the gas-phase DEA channel Si(SiH3)F3 + e⁻ → SiF3⁻ + SiH3 was studied in r²SCAN-D4//ωB97X-D3(BJ) (remark: not checked against measurements), where its 0 K thermochemical limit for the reaction equals 1.12 eV.

perovskite-type BaZrO3 in which calcium replaces 2 of the barium atoms in 8 formula units (1 SQS, SG Pmm2, stress = 0, pseudocubic a ≤ b ≤ c) was studied in DFT-PBEsol (remark: not checked against measurements; the perovskite cell's tilts and polarity may come from its cation order; includes local shifts around the defects), where its mean polar off-centring of zirconium along the a axis equals 0.000 angstrom, its mean polar displacement Δ_Zr along b equals 0.000 angstrom and its avg. Zr polar shift ∥ c equals 0.039 angstrom.

Within ωB97M-V//ωB97X-D3(BJ), the gas-phase dissociative ionization e⁻ + Ru(allyl)2(cod) → Ru(allyl)2 + cod⁺ + 2 e⁻ (cod: 1,5-cyclooctadiene) (remark: not checked against measurements; a ground state's spin is unsure) is found to have a 0 K thermochemical limit for the reaction of 10.87 eV.

Ca-doped monoclinic ZrO2 (P21/c) with Ca on 3.12% of cation sites and charge-compensating vacancies on 1.56% of O sites (polar-phase (111) in-plane lattice, ε_∥ = +3%, this phase in its lowest-energy epitaxial orientation, single quasirandom Zr31CaO63 supercell) was studied in r²SCAN+rVV10, where its effective coordination number around Ca equals 5.9, its mean bond length of calcium atoms equals 2.291 angstrom, its effective coordination number around Zr equals 6.6, its mean bond length of zirconium atoms equals 2.142 angstrom, its effective coordination number around O equals 3.4 and its mean bond length of oxygen atoms equals 2.143 angstrom.

A C atom (in C8H13Pt; bonded to H and 2 C, and to 3 Mo of the surface; one of 2 alike) of the adsorbed product of the step Pt(MeCp)Me3 → Pt(MeCp)Me2* + Me* on bare Mo(110) (coverage 0.89 per nm²) was studied in RPBE ΔSCF on r²SCAN+rVV10 geometries (remark: not checked against measurements; the product may have lower forms), where its core-level C 1s binding-energy shift (relative to C bonded to H, 2 C and Pt in gaseous Pt(MeCp)Me3, 1.43, 1.43 and 2.33 Å from its heavy neighbours, after adding the adsorbate-free surface's work function) equals -1.10 eV.

Bis(tert-butylimido)bis(dimethylamido)molybdenum adsorbed on amorphous Si3N4 with 4.3 NH2 and 4.3 NH per nm² (2.33 nm² cell) was studied in optB88-vdW//r²SCAN+rVV10 (remark: not checked against measurements; one patch of a glass that a learned potential made; the slab has a lower form), where its adsorption energy for molecular (undissociated) adsorption, negative if favourable equals -1.30 eV.

the Ti-terminated rock-salt TiN(111) / C11b MoSi2(110) junction (stack order bottom → top, 7:3 coincidence-lattice match, strained by at most 0.6%, twist angle 19° between consecutive crystals' close-packed rows) was studied in DFT-r2SCAN (remark: an idealized interface), where its interlayer spacing (between the lower TiN and the upper MoSi2) equals 2.32 Å, its shortest N–Si bond length across the TiN(bottom)/MoSi2(top) interface equals 3.41 angstrom, its shortest N–Mo bond length across the TiN(bottom)/MoSi2(top) interface equals 3.65 angstrom, its shortest Ti–Si bond length across the TiN(bottom)/MoSi2(top) interface equals 2.47 angstrom and its shortest Ti–Mo bond length across the TiN(bottom)/MoSi2(top) interface equals 2.64 angstrom.

B-doped SiGe (F-43m, 8.7×10²⁰ cm⁻³, 3.7% of Ge sites substituted) (ordered alloy, periodically repeated neutral dopants, lattice constants fixed at the undoped r2SCAN values, no SOC) was studied in DFT-r2SCAN (remark: the same calculation in HSE06 missed its lab check), where its calculated change in E_g with doping (host-like valence edge to host-like conduction edge) equals -0.025 eV.

The reaction GeH3SiH3(g) → GeH2SiH3* + H* (dissociative adsorption) at the two atoms of one dimer (bare Si and bare Si) on clean silicon (001) surface with the 2×1 reconstruction (in-plane supercell area of 2.36 nm²) was studied in transition-state theory on HSE06-D3(BJ)//r²SCAN+rVV10 (remark: r2SCAN+rVV10 missed its lab check on barriers), where its log10 reaction rate (s⁻¹ per free site, from the gas, 1 Torr, 600 °C) equals 4.5, its log10 reaction rate (s⁻¹ per free site, from the gas, 1 Torr, 800 °C) equals 4.0, its log10 reaction rate (s⁻¹ per free site, from the gas, 1 Torr, 1000 °C) equals 3.7, its log10 of the rate constant (s⁻¹) for reaction from the adsorbed state at 400 °C equals 10.2, its log10 of the rate constant (s⁻¹) for reaction from the adsorbed state at 600 °C equals 10.7 and its log10 of the rate constant (s⁻¹) for reaction from the adsorbed state at 800 °C equals 11.0.

The reaction Ru(tmm)(CO)3 → Ru(tmm)(CO)2* + CO (Ru(tmm)(CO)3 = tricarbonyl(trimethylenemethane)ruthenium) at a full inhibitor layer of CF3COOH (bound by CF3COOH + OH* → C2O2F3* + H2O; 3.4 per nm²) on amorphous SiO2 with 4.1 OH per nm² (1.45 nm² cell) was studied in optB88-vdW//r²SCAN+rVV10 (remark: not checked against measurements; one patch of a glass that a learned potential made; the separated products may be too high; the slab has a lower form), where its ΔE_rxn (separated reactants → separated products) equals 1.47 eV.

Within PBE0-D3(BJ)//ωB97X-D3(BJ), the gas-phase dissociative electron attachment e⁻ + C2H5I → CH2I + CH3⁻ (parent molecule: iodoethane) (remark: not checked against measurements) is found to have a 0 K thermochemical limit for the reaction of 3.79 eV.

Within r²SCAN+rVV10, the reaction Al-O + HCl → Al-Cl + H-O of one molecule with one Al-O bond in a-Al2O3 (at one 1.76 Å bond selected for low product energy, attacked Al coordinated by 4 O, leaving O by 3 Al, Al–O–Al angles of 97° and 128° to the breaking bond) (remark: this method missed its lab check on reaction energies; a learned potential made the glass; other bonds change too; the search is unsure in glasses with a metal; the molecule splits at another bond first; the attacked bond doesn't fully break) is found to have a ΔG of reaction at 25 °C, 1 bar per gas of 0.09 eV, a ΔG of reaction at 400 °C, 1 bar per gas of 0.66 eV and a ΔG of reaction at 900 °C, 1 bar per gas of 1.39 eV.